First-principles data

Within r2SCAN+rVV10//rev-vdW-DF2, the reaction Rh(CH2CHCH2)3* + O* → Rh(CH2CHCH2)2(CH2CHCH)* + OH* on Rh(100) (remark: the same calculation in rev-vdW-DF2 missed its lab check; a bond is so stretched that an adsorbate may be little more than its pieces; the barrier may be far too high, as the path may not begin at the reactant's lowest pose) is found to have an activation barrier from the separately adsorbed reactants of 1.01 eV.